Simulation summary

formula & space group & system & method & E_ads(S) from the RPA [eV] \\
\hline
Ag11Sb & C2/m, no. 12 & (001)-oriented surface, sites: 1 & RPA, on RPBE's structures & 0.25 \\